First-principles data

r2SCAN predicts that Ni₂InSb in P6̄m2 has a magnetization M of 0.00 μB/atom.